Computed values

formula, system, method, remark, "EB(O 1s) (adsorbate-free surface E_vac = 0, calibrated to one experimental line) [eV]", XPS chemical shift of O 1s from the substrate component [eV]
"dried amorphous SiO2 surface with strained, exposed Si and a free OH density of 1.4 nm⁻²", "O atom (in CO2; bonded to C; accepting an H bond from O) of reacted CO2 (inserted into a surface Si-O bond), surface concentration Γ = 0.69 nm⁻²", HSE06 ΔSCF on r²SCAN+rVV10 geometries, "its lab check passed, but had no case like this; one small patch, and a learned potential made the glass; the surface is metastable, as it has a lower form; other products may be lower", 538.03, -0.13
hydroxylated α-Al2O3(0001) (15.3 bridging OH/nm²), "surface O atom (bonded to H and 2 Al, and to Hf of the adsorbate; 0.1 Å above the adsorbate-free surface's top heavy atom) beside the adsorbed product of the step O-H* + O-HfCl3* → (O)2HfCl2* + HCl (earlier: HfCl4 binds at O-H and loses Cl as HCl), surface concentration Γ = 0.73 nm⁻²", HSE06 ΔSCF on r²SCAN+rVV10 geometries, "its lab check passed, but had no case like this; the product may have lower forms", 536.26, 2.11
hydroxyl-covered monoclinic HfO2(-111) with OH densities of 2.3 nm⁻² (terminal) and 2.3 nm⁻² (bridging), "surface O atom (bonded to 2 H and Hf; donating an H bond to O; 0.1 Å above the adsorbate-free surface's top heavy atom) beside intact adsorbed AlEt3, surface concentration Γ = 0.76 nm⁻²", HSE06 ΔSCF on r²SCAN+rVV10 geometries, "its lab check passed, but had no case like this; a bond of the surface opens", 538.61, 3.42